rhombohedral Hf2PtAl3 (R-3m)
functional: r2SCAN meta-GGA
field gradient's asymmetry (Hf): 0.00
field gradient Vzz (Al): -0.92 ×10²¹ V/m²
quadrupole coupling size (Al): 3.27 MHz
highest NQR line (Al): 0.884 MHz

monoclinic Ga7BN8 (Cm)
functional: r²SCAN shifted to the HSE06 gap
onset of direct absorption at 1 per μm: 3.42 eV
computed onset above band gap: 0.02 eV
onset of direct absorption at 10 per μm: 4.54 eV
direct absorption at 589 nm: 0.00 per μm
efficiency of an ideal solar cell 0.5 μm thick by direct absorption: 1.6 %

Zr3VF15 (R-3c)
functional: r²SCAN+U
magnetisation: 0.10 T

Hf3Ag2 (I4/mmm)
functional: r2SCAN meta-GGA
field gradient Vzz (Ag): -5.06 ×10²¹ V/m²
field gradient's asymmetry (Ag): 0.00

Sr2ZnSbS5 (Cmc21)
functional: r2SCAN meta-GGA
plasma frequency: 1.83 eV
rms Fermi velocity: 2.90 ×10⁵ m/s
resistivity times mean free path: 45.4 ×10⁻¹⁶ Ω m²
lowest plasma frequency: 1.64 eV
highest plasma frequency: 1.95 eV
resistivity times mean free path along best axis: 38.1 ×10⁻¹⁶ Ω m²

Ni3In2Se2 shandite
functional: r2SCAN meta-GGA
unscreened plasma energy of free electrons: 3.16 eV
least unscreened plasma energy over polarisations: 2.49 eV
sunlight absorbed by an opaque piece: 52 %
daylight through a 10 nm film: 34 %
mean interband ε2 from 800 to 2500 nm: 18

orthorhombic YPtSn2 (Cmcm)
functional: r2SCAN meta-GGA
plasma frequency: 4.18 eV
rms Fermi velocity: 7.26 ×10⁵ m/s
resistivity times mean free path: 21.5 ×10⁻¹⁶ Ω m²
lowest plasma frequency: 2.68 eV
highest plasma frequency: 4.78 eV
resistivity times mean free path along best axis: 16.6 ×10⁻¹⁶ Ω m²

orthorhombic CaAgZn (Ima2)
functional: r2SCAN meta-GGA
reflectance (450 nm): 62 %
reflectance (550 nm): 71 %
reflectance (633 nm): 70 %
reflectance (650 nm): 70 %

NbRhTe5 (Cmcm)
functional: HSE06 hybrid DFT
computed band gap: 0.00 eV

Ba4AgAuO6 (Cmcm)
functional: r2SCAN meta-GGA
mean electron effective mass: 1.90 m_e

tetragonal YZrRu2 (P4/mmm)
functional: r2SCAN meta-GGA
reflectance (450 nm): 44 %
reflectance (550 nm): 47 %
reflectance (633 nm): 53 %
reflectance (650 nm): 54 %

MgHf4Zr5 (P4/mmm)
functional: r2SCAN meta-GGA
interband ε2 (0.5 eV): 77
interband ε2 (0.75 eV): 43
interband ε2 (1 eV): 37
interband ε2 (1.25 eV): 31
interband ε2 (1.5 eV): 27
interband ε2 (2 eV): 19